r²SCAN run on As₂Ga₅N₂Sb (space group R3m, #160) finished: a-axis lattice constant = 3.754 Å, lattice parameter c = 46.64 Å, ρ_calc = 5.674 g/cm^3, mean distance to the closest neighbouring atom = 2.200 Å